Simulation summary

crystal; space group; system; theory; result
LiAlF₄; P2₁/c, no. 14; (010) slab; r²SCAN+rVV10; surface formation energy 0.86 J/m2
TiBeSi; Imma; spin-orbit: if heavy; r²SCAN; r2SCAN resistivity of a square wire of width 8 nm at 300 K, including any spin-orbit correction 40.8 μΩ·cm